## t-Hf0.5Zr0.5O2 (001) slab in vacuum (P42/nmc, 8 cation layers), Miller indices referred to a 3.6 × 3.6 × 5.2 Å cell, alternating Hf and Zr planes, 2 O each replaced by 2 F per surface per 26 Å² cell
r2SCAN+rVV10 results
remark: not checked against measurements; it may have no barrier to the lower form; only metastable
spacing between cation layers 7 and 8 (counted from the face with the higher vacuum level): 2.784 Å